{"formula": "Fe6C3N2", "sg": "R-3m", "case": "on the lattice of Al6C3N2", "xc": "HSE", "electronic DOS in a window of about ±0.4 eV centered on the Fermi energy [states/eV per atom]": 0.266, "spin polarization near E_F [%]": 4.77, "highest spin moment of any atom [μ_B]": 3.844}
{"formula": "Fe3Co3PdNi5", "sg": "Pmm2", "case": "at 8 GPa", "xc": "SOGGA", "electronic DOS in a window of about ±0.4 eV centered on the Fermi energy [states/eV per atom]": 0.838, "spin polarization near E_F [%]": -47.67, "highest spin moment of any atom [μ_B]": 2.792}
{"formula": "orthorhombic Hf1 N8 Ti6 Zr1", "sg": "Fmmm, no. 69", "xc": "AM05", "electronic DOS in a window of about ±0.4 eV centered on the Fermi energy [states/eV per atom]": 0.399}
{"formula": "orthorhombic Sb1 Te1 Y2", "sg": "Imma, no. 74", "xc": "GGA-PBEsol", "electronic DOS in a window of about ±0.4 eV centered on the Fermi energy [states/eV per atom]": 0.386, "total-energy difference E − E(ordered R-3m) [meV atom⁻¹]": 1.035}